DFT results

| Compound | Space group | Case | Method | Result |
|---|---|---|---|---|
| Pb2 Se1 Te1 | - | 2D sheet | sX-LDA | share of 589 nm light that the free film absorbs 25.32 %; share of 193 nm light that the free film absorbs 7.782 % |
| hexagonal Bi2 Ge3 O9 | P6$_3$/m | -2.4% equibiaxial strain in (11$\bar{2}$0) | r²SCAN+D3(BJ) | hole mass (harmonic mean over directions) 1.263 m_e; energy relative to the unstrained cell 7.910 meV/atom; mean in-plane stress, positive in tension -3.435 GPa |